crystal, system, theory, remark, result
a-In–Ga–Zn–O with cation ratio In:Ga:Zn = 1:4:1, "O atom (bonded to 3 Ga at 1.84 to 1.97 Å), undefected host, quenched structure no. 7", r2SCAN meta-GGA, such values missed their lab check; a learned potential made the glass, C_Q(¹⁷O) 4.72 MHz; asymmetry parameter η of the electric field gradient tensor 0.14
amorphous InGaO_x (In/Ga = 1/2), "O atom (bonded to 2 In and 1 Ga at 1.79 to 2.12 Å), undefected host, quenched structure no. 3", r2SCAN meta-GGA, "such values missed their lab check; a learned potential made the glass; the sign means little, as η is near 1", C_Q(¹⁷O) -4.90 MHz; asymmetry parameter η of the electric field gradient tensor 1
amorphous In-Ga oxide (In:Ga = 2:1), "O atom (bonded to 3 In and 1 Ga; 2.65 Å from the defect) at an O vacancy holding one H (charge +1; as H on metal; the missing O was bonded to 3 In and 1 Ga; nearest metals In at 2.2 Å, In at 2.2 Å, In at 2.2 Å, Ga at 2.3 Å and Ga at 4.0 Å)", HSE06 on r2SCAN geometries, such values missed their lab check; a learned potential made the glass, C_Q(¹⁷O) 2.94 MHz
amorphous In-Ga-Zn oxide (In:Ga:Zn = 1:3:2), "O atom (bonded to 3 Ga and 1 Zn at 1.94 to 2.09 Å), defect-free, quenched sample 6", HSE06 on r2SCAN geometries, "such values missed their lab check; a learned potential made the glass; the sign means little, as η is near 1", C_Q(¹⁷O) -2.60 MHz
amorphous Ga2O3, "O atom (bonded to 3 Ga; 3.82 Å from the defect) at interstitial H (charge -1; as a hydroxyl; nearest metals Ga at 2.5 Å, Ga at 2.6 Å, Ga at 3.1 Å, Ga at 3.1 Å and Ga at 3.2 Å)", LAK on r2SCAN geometries, such values missed their lab check; a learned potential made the glass; metals trap two of the electrons; includes a lasting rearrangement of the glass, C_Q(¹⁷O) 5.76 MHz
amorphous GaZnO_x (Ga/Zn = 2/1), "O atom (bonded to 2 Ga and 1 Zn at 1.84 to 1.99 Å) (the higher in coupling of 2 such), undefected host, quenched structure no. 4", HSE06 on r2SCAN geometries, such values missed their lab check; a learned potential made the glass, C_Q(¹⁷O) 5.29 MHz
amorphous InGaO_x (In/Ga = 1/1), "O atom (bonded to 2 In and 1 Ga; 3.88 Å from the defect) at interstitial H (charge -1; as a hydroxyl; nearest metals Ga at 2.6 Å, In at 2.6 Å, In at 2.6 Å, Ga at 3.1 Å and In at 3.2 Å)", HSE06 on r2SCAN geometries, "such values missed their lab check; a learned potential made the glass; it may ionize in a larger cell; metals trap two of the electrons, and in HSE06 such forms are almost never as stable as charge +1; includes a lasting rearrangement of the glass", C_Q(¹⁷O) 4.59 MHz
amorphous GaZnO_x (Ga/Zn = 5/1), "O atom (bonded to 2 Ga and 1 Zn at 1.83 to 1.91 Å), undefected host, quenched structure no. 3", HSE06 on r2SCAN geometries, such values missed their lab check; a learned potential made the glass, C_Q(¹⁷O) 4.76 MHz
amorphous InZnO_x (In/Zn = 5/1), "O atom (bonded to 3 In and 1 Zn; 2.83 Å from the defect) at an O vacancy with one H 2.8 Å away (charge -1; as H on metal; the missing O was bonded to 3 In; the metals nearest to the vacant site are In at 1.5 Å, In at 1.9 Å, In at 2.3 Å, In at 2.8 Å and In at 3.4 Å)", r2SCAN meta-GGA, "such values missed their lab check; a learned potential made the glass; metals trap two of the electrons, and in HSE06 such forms are almost never as stable as charge +1", C_Q(¹⁷O) -2.20 MHz; asymmetry parameter η of the electric field gradient tensor 0.85
a-In–Ga–Zn–O with cation ratio In:Ga:Zn = 5:1:3, "O atom (bonded to 1 In, 1 Ga and 2 Zn; 3.31 Å from the defect) at interstitial H (charge -1; as a hydroxyl; nearest metals Ga at 2.3 Å, Zn at 2.4 Å, In at 2.7 Å, Zn at 2.8 Å and In at 2.9 Å)", LAK on r2SCAN geometries, "such values missed their lab check; a learned potential made the glass; it may ionize in a larger cell; metals trap two of the electrons, and in HSE06 such forms are almost never as stable as charge +1; includes a lasting rearrangement of the glass", C_Q(¹⁷O) 1.28 MHz
amorphous InGaO_x (In/Ga = 1/5), "O atom (bonded to 2 In and 2 Ga at 1.84 to 2.52 Å), undefected host, quenched structure no. 3", r2SCAN meta-GGA, such values missed their lab check; a learned potential made the glass, C_Q(¹⁷O) 3.47 MHz; asymmetry parameter η of the electric field gradient tensor 0.62
a-In–Ga–Zn–O with cation ratio In:Ga:Zn = 2:3:1, "O atom (bonded to 2 Ga and 1 Zn; 2.89 Å from the defect) at an O vacancy (charge 0; the missing O was bonded to 2 In and 2 Ga; nearest metals Ga at 1.7 Å, In at 1.9 Å, Ga at 2.6 Å, In at 2.7 Å and Ga at 3.6 Å)", LAK on r2SCAN geometries, such values missed their lab check; a learned potential made the glass, C_Q(¹⁷O) 5.86 MHz
amorphous InZnO_x (In/Zn = 1/2), "O atom (bonded to 4 Zn; 3.30 Å from the defect) at an O vacancy (charge +2; the missing O was bonded to 1 In and 3 Zn; nearest metals Zn at 1.8 Å, In at 2.5 Å, Zn at 2.5 Å, Zn at 2.6 Å and In at 3.3 Å)", r2SCAN meta-GGA, "such values missed their lab check; a learned potential made the glass; includes a lasting rearrangement of the glass; the sign means little, as η is near 1", C_Q(¹⁷O) 1.84 MHz; asymmetry parameter η of the electric field gradient tensor 0.91
amorphous InZnO_x (In/Zn = 1/5), "O atom (bonded to 3 In and 1 Zn; 3.78 Å from the defect) at interstitial H (charge +1; as a hydroxyl; nearest metals Zn at 2.3 Å, Zn at 2.4 Å, In at 2.5 Å, In at 2.7 Å and Zn at 2.9 Å)", HSE06 on r2SCAN geometries, such values missed their lab check; a learned potential made the glass, C_Q(¹⁷O) 2.66 MHz
amorphous Ga-Zn oxide (Ga:Zn = 1:2), "O atom (bonded to 4 Zn at 1.95 to 2.03 Å), defect-free, quenched sample 6", r2SCAN meta-GGA, such values missed their lab check; a learned potential made the glass, C_Q(¹⁷O) -1.52 MHz; asymmetry parameter η of the electric field gradient tensor 0.44
amorphous InZnO_x (In/Zn = 1/3), "O atom (bonded to 1 In and 3 Zn at 1.95 to 2.08 Å) (the higher in coupling of 2 such), undefected host, quenched structure no. 5", HSE06 on r2SCAN geometries, such values missed their lab check; a learned potential made the glass, C_Q(¹⁷O) 2.21 MHz